Calculated properties

Au on Si's site next to interstitial Si in diamond cubic Si [Fd-3m] (in its lowest form at each charge) was studied in HSE06 hybrid DFT (remark: it may have changed its form), where its change in defect formation energy at +2% biaxial strain in the (001) plane, most favorable orientation, charge state -1, Fermi level at the VBM equals -507 meV and its strain-induced shift in formation energy for the lowest-energy defect orientation, uniaxial stress along [110], +1% strain, q = -1, E_F = E_VBM equals -172 meV.